DFT results

O3 Pb1 Zn1 in R32 by DFT-r2SCAN → min. optical phonon freq. at Γ (imag. as negative) 96.55 1/cm, κ_l,avg (300 K) 3.478 W/(m K), phonon thermal conductivity perpendicular to the c-axis at 300 K 3.455 W/(m K), lattice thermal conductivity κ_L along c at 300 K 3.525 W/(m K), orientation-averaged phonon thermal conductivity at 300 K for isotopically pure material 3.486 W/(m K)